Calculated properties

Formula; Space group; System; Functional; Remark; Surface energy [J/m²]
Ba2IrAuGe; P4/nmm; (110) surface, 6.5 Å film; PET-MAD-S 1.6 (machine-learned potential); -; 0.63
HfFeMnSi2; I-4m2, No. 119; (100) face, 7.4-Å-thick slab; HSE06; doubtful: it includes the strain energy of another functional's geometry; 2.29
ZrSi2; Cmcm, No. 63; (100) face, 9.2-Å-thick slab; r2SCAN; -; 2.03
InY2N; Cmcm, No. 63; (001) face, 7.2-Å-thick slab; PET-OMat-S (machine-learned potential); -; 0.85
Pt6Y2P; R-3m, No. 166; (0001) face, 11.3-Å-thick slab; HISS; doubtful: it includes the strain energy of another functional's geometry; 1.00
PdAs2O6; P-31m, No. 162; (11-20) face, 4.9-Å-thick slab; MACE-MPA-0 (machine-learned potential); -; 0.44
SnInCu2Pd2; I4mm, No. 107; (100) face, 5.6-Å-thick slab; BEEF-vdW; doubtful: it includes the strain energy of another functional's geometry; 0.93
CaCsBr3; Cmcm, No. 63; (100) face, 6.4-Å-thick slab; r2SCAN; -; 0.32
TaWAs3; C2/m, No. 12; (100) face, 11.0-Å-thick slab; HSE06; doubtful: it includes the strain energy of another functional's geometry; 0.73
AlNi4Hf2Mg; P-3m1, No. 164; (10-10) face, 10.7-Å-thick slab; HSE06; doubtful: it includes the strain energy of another functional's geometry; 2.33
Sn5MgTe6; C2/m, No. 12; (010) face, 19.8-Å-thick slab; rSCAN; doubtful: it includes the strain energy of another functional's geometry; 0.30
FeTi4; I4/m, No. 87; (100) face, 3.5-Å-thick slab; PBEsol; -; 2.33
CoLa2Si; R3m, No. 160; (11-20) face, 4.0-Å-thick slab; HISS; doubtful: it includes the strain energy of another functional's geometry; 0.91
Ga3Cs2; I4/mmm, No. 139; (101) face, 5.8-Å-thick slab; r2SCAN+SOC; doubtful: it includes the strain energy of another functional's geometry; 0.15
Cu2CaGeS4; I-42m, No. 121; (100) face, 5.8-Å-thick slab; PET-OMat-S+D3(BJ) (machine-learned potential); -; 0.76
AlCu2PtSc4; R-3m, No. 166; (11-20) face, 11.5-Å-thick slab; PBEsol; -; 1.44
Sn3InPt2Sr2; Cm, No. 8; (010) face, 8.9-Å-thick slab; HSE06; doubtful: it includes the strain energy of another functional's geometry; 0.87
ordered CdS0.75Se0.25; Pmn21, No. 31; (010) face, 14.4-Å-thick slab; PBEsol; -; 0.36
Al4AuPd; P4/mmm, No. 123; (101) face, 10.3-Å-thick slab; optB88-vdW; doubtful: it includes the strain energy of another functional's geometry; 1.26
YZn2Ge2; Cmcm; (110) surface, 7.8 Å film; HSE06; doubtful: it includes the strain energy of another functional's geometry; 1.16
CaSnO3; Pnma; (100) surface, 5.7 Å film; N12; doubtful: it includes the strain energy of another functional's geometry; 1.09
SnRh3; Pm-3m, No. 221; (111) face, 11.3-Å-thick slab; PET-OMAD-S (machine-learned potential); -; 1.56
LaNiO3; C2/c; (010) surface, 5.4 Å film; r2SCAN; doubtful; 1.18
PdFeP; P4/nmm, No. 129; (100) face, 7.2-Å-thick slab; LDA; doubtful: it includes the strain energy of another functional's geometry; 2.28